HSE06 on r²SCAN geometries run on amorphous In-Ga mixed oxide with a molar In-to-Ga ratio of 1:5, Ga atom (bonded to 4 O; 3.10 Å from the defect) at an O vacancy holding one H (charge +1; as H on metal; the missing O was bonded to 1 In and 2 Ga; nearest metals Ga at 1.7 Å, In at 2.1 Å, Ga at 2.3 Å, Ga at 3.2 Å and Ga at 3.4 Å) (remark: such values missed their lab check; a learned potential made the glass) finished: C_Q (e²qQ/h) of ⁷¹Ga = 11.9 MHz
LAK on r²SCAN geometries run on amorphous Ga-Zn mixed oxide with a molar Ga-to-Zn ratio of 2:1, Ga atom (bonded to 4 O; 3.14 Å from the defect) at interstitial H (charge +1; as a hydroxyl; nearest metals Ga at 2.3 Å, Ga at 2.6 Å, Ga at 2.7 Å, Ga at 3.1 Å and Ga at 3.3 Å) (remark: such values missed their lab check; a learned potential made the glass; includes a lasting rearrangement of the glass) finished: C_Q (e²qQ/h) of ⁷¹Ga = 16.8 MHz
r²SCAN run on amorphous Ga-Zn mixed oxide with a molar Ga-to-Zn ratio of 5:1, Ga atom (bonded to 4 O; 3.24 Å from the defect) at interstitial H (charge -1; as H on metal; nearest metals Ga at 1.5 Å, Ga at 2.7 Å, Ga at 2.8 Å, Ga at 3.2 Å and Zn at 3.4 Å) (remark: such values missed their lab check; a learned potential made the glass; usually not the lowest form at this charge) finished: C_Q (e²qQ/h) of ⁷¹Ga = -15.3 MHz, electric-field-gradient (EFG) asymmetry η = 0.16
r²SCAN run on amorphous In-Ga-Zn-O (In:Ga:Zn = 1:4:1), Ga atom (bonded to 5 O; 3.68 Å from the defect) at interstitial H (charge -1; as H on metal; nearest metals Zn at 1.6 Å, Ga at 1.8 Å, Ga at 2.4 Å, Ga at 2.8 Å and Ga at 2.9 Å) (remark: such values missed their lab check; a learned potential made the glass; usually not the lowest form at this charge; includes a lasting rearrangement of the glass) finished: C_Q (e²qQ/h) of ⁷¹Ga = 10.5 MHz, electric-field-gradient (EFG) asymmetry η = 0.67
r²SCAN run on amorphous In-Ga-Zn oxide (In:Ga:Zn = 2:3:1), Ga atom (bonded to 5 O; 3.38 Å from the defect) at an O vacancy holding two H (charge 0; as two H on metals; the missing O was bonded to 1 In, 2 Ga and 1 Zn; nearest metals Ga at 2.0 Å, Ga at 2.2 Å, In at 2.3 Å, Zn at 2.8 Å and Ga at 3.4 Å) (remark: such values missed their lab check; a learned potential made the glass) finished: C_Q (e²qQ/h) of ⁷¹Ga = 10.8 MHz, electric-field-gradient (EFG) asymmetry η = 0.62
HSE06 on r²SCAN geometries run on amorphous In-Ga mixed oxide with a molar In-to-Ga ratio of 1:2, Ga atom (bonded to 4 O; 2.48 Å from the defect) at interstitial H (charge -1; as a hydroxyl; nearest metals Ga at 2.5 Å, In at 2.6 Å, Ga at 2.8 Å, In at 2.9 Å and Ga at 2.9 Å) (remark: such values missed their lab check; a learned potential made the glass; metals trap two of the electrons, and in HSE06 such forms are almost never as stable as charge +1; includes a lasting rearrangement of the glass) finished: C_Q (e²qQ/h) of ⁷¹Ga = 18.6 MHz